First-principles data

Sr2MnPt2 (Immm) by DFT-r2SCAN (remark: metallic, and in good metals electrons carry most of the heat) -> ratio of bulk to shear moduli (K/G) 2.12, longitudinal wave speed cL 3.60 km s⁻¹, transverse sound velocity 1.94 km s⁻¹, Debye velocity 2.16 km s⁻¹, θ_Debye 223 K, minimum lattice thermal conductivity κ_min 0.50 W/m-K